DFT results

| formula | space group | functional | result |
|---|---|---|---|
| monoclinic AgCl5MnRb | #15 | r2SCAN+U+rVV10 shifted to the HSE06 gap | direct optical absorption coefficient α at λ = 589 nm 16 per μm |
| cubic Ir2Yb | #227 | r2SCAN | real dielectric function ε1(633 nm) -14; imaginary permittivity ε″ at 633 nm 41 |